First-principles data

At the LDA level, Heusler MnNi2Sb (110) (film 4.2 angstroms in thickness) shows an electronic DOS in a window of about ±0.2 eV centered on the Fermi energy of 0.847 states/eV per atom, a spin polarization near the Fermi level of -12.39 % and a maximum site-projected spin moment of 3.504 μB.
At the PBEsol level, AuCuSn2 (010) in Imm2 (film 15.8 angstroms in thickness) shows an electronic DOS in a window of about ±0.2 eV centered on the Fermi energy of 0.450 states/eV per atom.